Calculated properties

Q: What does HSE06 give for MgTi₃Se₆ (P2₁/m, no. 11)?
A: The theoretical smallest direct gap is 0.48 eV.

Q: What does HSE06 give for AcSbO2Se (Cmcm)?
A: The theoretical smallest direct gap is 3.20 eV, the theoretical band gap with SOC is 3.00 eV and the theoretical SOC-corrected minimum direct gap is 3.09 eV.

Q: What does HSE06 give for CsPb₂MnCl₈ (P1̄, no. 2)?
A: The theoretical smallest direct gap is 2.11 eV and the theoretical band gap with SOC is 2.06 eV.

Q: What does HSE06 give for AcScRuO6 (P312)?
A: The theoretical smallest direct gap is 0.86 eV.